At the MACE-MPA-0+D3(BJ) (machine-learned potential) level, monoclinic ordered Mg₀.₅Zn₀.₅Cl₂ in C2/m shows a G_Hill of 16.40 GPa, an E_VRH of 41.73 GPa and a ν_VRH of 0.272.